Simulation summary

low-density a-InGaZnO₄ (ρ = 5.24 g/cm³), In atom (bonded to 5 O; 3.38 Å from the defect) at interstitial H (charge +1; as a hydroxyl; nearest metals Zn at 2.5 Å, Zn at 2.5 Å, In at 2.8 Å, In at 2.8 Å and Ga at 2.9 Å) | DFT-r2SCAN (remark: not checked against measurements; a learned potential made the glass; includes a lasting rearrangement of the glass; without the cell's charged background, about 0.2 eV higher per unit of positive charge; with the core hole its sign may differ) | In 1s binding energy shift in the initial-state approximation, relative to the In mean in the pristine film: 0.05 eV | change in the atom's initial-state In 1s binding energy on introducing the defect: -0.28 eV